Q: What does DD-PBE0 on HSE06 geometries give for Sr on Hf's site next to Zr on Hf's site in monoclinic HfO2 in P21/c (charge -1, spin 1/2, about C1 symmetry, nucleus: Hf with 7 O at 1.97 to 2.28 Å, 2.1 Å from the atom with the most spin)?
A: The N↑ − N↓ in the atom's Voronoi cell is -0.012 electrons.